Calculated properties

Co-Ag-Cu compound CoAgCu3 (Imm2, no. 44), (010) face, film thickness 7.3 Å / DFT (PBE) / magnetic moment: 0.36 μ_B/atom
SnSi5C3Ge3 (Pm) / PET-OMAD-S (machine-learned potential) / bulk modulus B0: 113 GPa
Nb2WMo2 (Fmm2) / revPBE / density of states within about 0.4 eV of the Fermi energy: 0.637 states/eV per atom
MoSiC2(11-20) surface (P3m1, no. 156), film thickness 9.4 Å / DFT (r2SCAN) / surface energy σ: 2.03 J m-2